r2SCAN+rVV10 gives CrSiSe3 in R-3 (remark: doubtful) a directionally averaged hole effective mass (harmonic mean) of 3.055 mₑ.